SnB2O3Cl2 [P31m] by rVV10 (remark: doubtful) -> directional harmonic mean hole mass ⟨1/m_h*⟩⁻¹ 1.286 mₑ
AlNbO4 [I-4m2] by r2SCAN -> directional harmonic mean hole mass ⟨1/m_h*⟩⁻¹ 2.852 mₑ
CsNaHgSe2 [I-4m2] by r2SCAN -> directional harmonic mean hole mass ⟨1/m_h*⟩⁻¹ 0.423 mₑ
Al2AsSb [P-4m2] by LDA -> directional harmonic mean hole mass ⟨1/m_h*⟩⁻¹ 0.194 mₑ, arithmetic mean of the Voigt and Reuss shear moduli 35.20 GPa, Hill-averaged Young's modulus 89.31 GPa, C11 118.5 GPa, C12 26.55 GPa